Calculated properties

## aqueous-phase reaction between HF and SiF2(GeH3)2 forming SiF3(GeH3) and GeH4, undissociated molecules at 1 mol/L in pure water, no explicit solvent
PBE0-D3(BJ)/SMD//B3LYP-D4 results
remark: checked against only a few measurements; the continuum hydrates HF too weakly
free energy of reaction ΔG_r (T = 25 °C): -122.6 kJ mol⁻¹

## formation of Si(OH)3(OP(O)(OH)2) and Hf(OH)4 from Si(OH)3(OHf(OH)3) and H3PO4 in water, undissociated molecules at 1 mol/L in pure water, no explicit solvent
ωB97M-V/C-PCM//B3LYP-D4 results
remark: checked against only a few measurements
free energy of reaction ΔG_r (T = 25 °C): 21.1 kJ mol⁻¹

## Si(OH)3(NH2) + H2SO4 → NH3 + Si(OH)3(OS(O)2(OH)) in aqueous solution, undissociated molecules at 1 mol/L in pure water, no explicit solvent
DLPNO-CCSD(T)/CBS//B3LYP-D4 plus ωB97M-V/SMD solvation results
remark: checked against only a few measurements
free energy of reaction ΔG_r (T = 25 °C): -31.8 kJ mol⁻¹

## aqueous reaction HF + H9FN6Si4 (SMILES F[Si]12N[SiH]3N[SiH](N[SiH](N3)N1)N2) → H10F2N6Si4 (SMILES N[SiH]1N[SiH]2N[SiH](N1)N[Si](F)(F)N2), undissociated molecules at 1 mol/L in pure water, no explicit solvent
r2SCAN-D4/SMD//B3LYP-D4 results
remark: checked against only a few measurements; the continuum hydrates HF too weakly
free energy of reaction ΔG_r (T = 25 °C): -142.4 kJ mol⁻¹

## the aqueous reaction H2O2 + GeH(OH)(GeH3)2 → H2O + GeH(OOH)(GeH3)2, undissociated molecules at 1 mol/L in pure water, no explicit solvent
DLPNO-CCSD(T)/CBS//B3LYP-D4 plus ωB97M-V/SMD solvation results
remark: checked against only a few measurements
free energy of reaction ΔG_r (T = 25 °C): 1.9 kJ mol⁻¹

## reaction HF + Al(OH)2(NHAl(OH)2(H2O))(H2O) → Al(OH)2(NH2)(H2O) + AlF(OH)2(H2O) in water, undissociated molecules at 1 mol/L in pure water, no explicit solvent
ωB97M-V/SMD//B3LYP-D4 results
remark: checked against only a few measurements; the continuum hydrates HF too weakly
free energy of reaction ΔG_r (T = 25 °C): -92.0 kJ mol⁻¹
reaction energy (electronic, no ZPE or thermal corrections): -79.5 kJ mol⁻¹

## aqueous reaction H11N5Si3 (SMILES N[Si]1(N)N[SiH2]N[SiH2]N1) + H3PO4 → Si(NH2)2(OP(O)(OH)2)(NHSiH2NHSiH2NH2), undissociated molecules at 1 mol/L in pure water, no explicit solvent
ωB97M-V/SMD//B3LYP-D4 results
remark: checked against only a few measurements
free energy of reaction ΔG_r (T = 25 °C): -63.6 kJ mol⁻¹
reaction energy (electronic, no ZPE or thermal corrections): -130.5 kJ mol⁻¹

## aqueous-phase reaction between H2O2 and GeHF2(SiH3) forming H2O and GeHF2(OSiH3), undissociated molecules at 1 mol/L in pure water, no explicit solvent
LC-ωPBE-D3(BJ)/SMD//B3LYP-D4 results
remark: checked against only a few measurements
free energy of reaction ΔG_r (T = 25 °C): -436.9 kJ mol⁻¹

## the aqueous reaction HF + SiF(OSiH3)3 → SiF2(OSiH3)2 + SiH3(OH), undissociated molecules at 1 mol/L in pure water, no explicit solvent
ωB97M-V/C-PCM//B3LYP-D4 results
remark: checked against only a few measurements
free energy of reaction ΔG_r (T = 25 °C): -20.4 kJ mol⁻¹

## reaction HCl + In(OH)2(OIn(OH)2(H2O))(H2O) → InCl(OH)2(H2O) + In(OH)3(H2O) in water, undissociated molecules at 1 mol/L in pure water, no explicit solvent
PBE0-D3(BJ)/SMD//B3LYP-D4 results
remark: checked against only a few measurements
free energy of reaction ΔG_r (T = 25 °C): -58.3 kJ mol⁻¹

## aqueous-phase reaction of CH3COOH with Si(OH)4 to form Si(OH)3(OC(O)(CH3)) and H2O, undissociated molecules at 1 mol/L in pure water, no explicit solvent
r2SCAN-D4/SMD//B3LYP-D4 results
remark: checked against only a few measurements
free energy of reaction ΔG_r (T = 25 °C): 24.7 kJ mol⁻¹

## aqueous-phase reaction between H2O2 and GeH2(OH)(SnH3) forming H2O and GeH2(OH)(OSnH3), undissociated molecules at 1 mol/L in pure water, no explicit solvent
ωB97M-V/SMD//B3LYP-D4 results
remark: checked against only a few measurements
free energy of reaction ΔG_r (T = 25 °C): -358.6 kJ mol⁻¹
reaction energy (electronic, no ZPE or thermal corrections): -371.7 kJ mol⁻¹

## the aqueous reaction H3PO4 + Ti(OH)3(OSi(OH)3) → Si(OH)3(OP(O)(OH)2) + Ti(OH)4, undissociated molecules at 1 mol/L in pure water, no explicit solvent
PBE0-D3(BJ)/SMD//B3LYP-D4 results
remark: checked against only a few measurements
free energy of reaction ΔG_r (T = 25 °C): 12.1 kJ mol⁻¹

## aqueous-phase reaction of Si(OH)2(NH2)(OSiH3) with H3PO4 to form Si(OH)2(NH2)(OP(O)(OH)2) and SiH3(OH), undissociated molecules at 1 mol/L in pure water, no explicit solvent
DLPNO-CCSD(T)/CBS//B3LYP-D4 plus ωB97M-V/SMD solvation results
remark: checked against only a few measurements
free energy of reaction ΔG_r (T = 25 °C): 0.9 kJ mol⁻¹

## aqueous-phase reaction between CH3C(O)OOH and SiHF3 forming CH3COOH and SiF3(OH), undissociated molecules at 1 mol/L in pure water, no explicit solvent
LC-ωPBE-D3(BJ)/SMD//B3LYP-D4 results
remark: checked against only a few measurements
free energy of reaction ΔG_r (T = 25 °C): -447.3 kJ mol⁻¹

## aqueous reaction H2SO4 + Zn(OH)(OZn(OH)(H2O)2)(H2O)2 → Zn(OH)(OS(O)2(OH))(H2O)2 + Zn(OH)2(H2O)2, undissociated molecules at 1 mol/L in pure water, no explicit solvent
ωB97M-V/SMD//B3LYP-D4 results
remark: checked against only a few measurements
free energy of reaction ΔG_r (T = 25 °C): -82.1 kJ mol⁻¹
reaction energy (electronic, no ZPE or thermal corrections): -77.8 kJ mol⁻¹

## NH2OH + Hf(OH)3(OHf(OH)3) → Hf(OH)3(ONH2) + Hf(OH)4 (in water), undissociated molecules at 1 mol/L in pure water, no explicit solvent
ωB97M-V/C-PCM//B3LYP-D4 results
remark: checked against only a few measurements
free energy of reaction ΔG_r (T = 25 °C): -18.2 kJ mol⁻¹

## aqueous-phase reaction between SiF(CH2SiH3)3 and H2O forming SiH3(CH3) and SiF(OH)(CH2SiH3)2, undissociated molecules at 1 mol/L in pure water, no explicit solvent
r2SCAN-D4/SMD//B3LYP-D4 results
remark: checked against only a few measurements
free energy of reaction ΔG_r (T = 25 °C): -101.2 kJ mol⁻¹

## HBr + Ti(OH)3(NHTi(OH)3) → Ti(OH)3(NH2) + TiBr(OH)3 (in water), undissociated molecules at 1 mol/L in pure water, no explicit solvent
r2SCAN-D4/SMD//B3LYP-D4 results
remark: checked against only a few measurements
free energy of reaction ΔG_r (T = 25 °C): -115.6 kJ mol⁻¹

## the aqueous reaction H3PO4 + Zn(OH)(OSn(OH)3)(H2O)2 → Zn(OH)(OP(O)(OH)2)(H2O)2 + Sn(OH)4, undissociated molecules at 1 mol/L in pure water, no explicit solvent
PBE0-D3(BJ)/SMD//B3LYP-D4 results
remark: checked against only a few measurements
free energy of reaction ΔG_r (T = 25 °C): -74.3 kJ mol⁻¹

## aqueous-phase reaction between Si(NH2)3(NHSiH3) and H2O forming SiH3(NH2) and Si(OH)(NH2)3, undissociated molecules at 1 mol/L in pure water, no explicit solvent
LC-ωPBE-D3(BJ)/SMD//B3LYP-D4 results
remark: checked against only a few measurements
free energy of reaction ΔG_r (T = 25 °C): -35.9 kJ mol⁻¹

## conversion of [SiH2(BH3)(SiH2OH)]⁻ and HF to [SiH3(BH3)]⁻ and SiH2F(OH) in water, undissociated molecules at 1 mol/L in pure water, no explicit solvent
r2SCAN-D4/SMD//B3LYP-D4 results
remark: ωB97M-V favors borates' fluorination far too much, to judge by measurements; the continuum hydrates HF too weakly; continuum solvation is poor at so high a charge
free energy of reaction ΔG_r (T = 25 °C): -142.2 kJ mol⁻¹

## aqueous reaction HF + H6O10Si6 (SMILES O[Si]12O[SiH]3O[SiH]4O[SiH](O3)O[SiH](O[SiH](O4)O1)O2) → H7FO10Si6 (SMILES O[SiH]1O[SiH]2O[SiH](O1)O[SiH]1O[SiH](O2)O[Si](O)(F)O1), undissociated molecules at 1 mol/L in pure water, no explicit solvent
DLPNO-CCSD(T)/CBS//B3LYP-D4 plus ωB97M-V/SMD solvation results
remark: checked against only a few measurements; the continuum hydrates HF too weakly
free energy of reaction ΔG_r (T = 25 °C): -15.7 kJ mol⁻¹

## aqueous-phase reaction between NH3 and Ge(OH)2(SiH3)2 forming Ge(OH)2(NH2)(SiH3) and SiH4, undissociated molecules at 1 mol/L in pure water, no explicit solvent
r2SCAN-D4/SMD//B3LYP-D4 results
remark: checked against only a few measurements
free energy of reaction ΔG_r (T = 25 °C): -9.4 kJ mol⁻¹

## the aqueous reaction H3PO4 + Si(OH)3(SiH3) → Si(OH)3(OP(O)(OH)2) + SiH4, undissociated molecules at 1 mol/L in pure water, no explicit solvent
ωB97M-V/C-PCM//B3LYP-D4 results
remark: checked against only a few measurements
free energy of reaction ΔG_r (T = 25 °C): -128.1 kJ mol⁻¹

## aqueous reaction H2SO4 + Si(OH)3(OSiF(OH)2) → SiF(OH)2(OS(O)2(OH)) + Si(OH)4, undissociated molecules at 1 mol/L in pure water, no explicit solvent
r2SCAN-D4/SMD//B3LYP-D4 results
remark: checked against only a few measurements
free energy of reaction ΔG_r (T = 25 °C): 27.7 kJ mol⁻¹

## aqueous-phase reaction between CH3C(O)OOH and SiH(SiH3)2(SiH2OH) forming CH3COOH and SiH(SiH3)2(OSiH2OH), undissociated molecules at 1 mol/L in pure water, no explicit solvent
r2SCAN-D4/SMD//B3LYP-D4 results
remark: checked against only a few measurements
free energy of reaction ΔG_r (T = 25 °C): -492.4 kJ mol⁻¹

## aqueous-phase reaction between CH3C(O)OOH and Si(SiH3)2(OSiH3)2 forming CH3COOH and Si(SiH3)(OSiH3)3, undissociated molecules at 1 mol/L in pure water, no explicit solvent
DLPNO-CCSD(T)/CBS//B3LYP-D4 plus ωB97M-V/SMD solvation results
remark: checked against only a few measurements
free energy of reaction ΔG_r (T = 25 °C): -558.9 kJ mol⁻¹

## HF + Ti(OH)3(OHf(OH)3) → HfF(OH)3 + Ti(OH)4 (in water), undissociated molecules at 1 mol/L in pure water, no explicit solvent
ωB97M-V/C-PCM//B3LYP-D4 results
remark: checked against only a few measurements
free energy of reaction ΔG_r (T = 25 °C): -39.4 kJ mol⁻¹

## the aqueous reaction H2O + SiCl(SiH3)3 → HCl + Si(OH)(SiH3)3, undissociated molecules at 1 mol/L in pure water, no explicit solvent
r2SCAN-D4/SMD//B3LYP-D4 results
remark: checked against only a few measurements
free energy of reaction ΔG_r (T = 25 °C): 20.6 kJ mol⁻¹

## aqueous-phase reaction between H3PO4 and GeH2(OH)(GeH3) forming H2O and P(O)(OH)2(OGeH2GeH3), undissociated molecules at 1 mol/L in pure water, no explicit solvent
ωB97M-V/SMD//B3LYP-D4 results
remark: checked against only a few measurements
free energy of reaction ΔG_r (T = 25 °C): -15.7 kJ mol⁻¹
reaction energy (electronic, no ZPE or thermal corrections): -34.5 kJ mol⁻¹

## reaction HF + Y(OH)2(OY(OH)2(H2O))(H2O) → YF(OH)2(H2O) + Y(OH)3(H2O) in water, undissociated molecules at 1 mol/L in pure water, no explicit solvent
PBE0-D3(BJ)/SMD//B3LYP-D4 results
remark: checked against only a few measurements; the continuum hydrates HF too weakly
free energy of reaction ΔG_r (T = 25 °C): -22.9 kJ mol⁻¹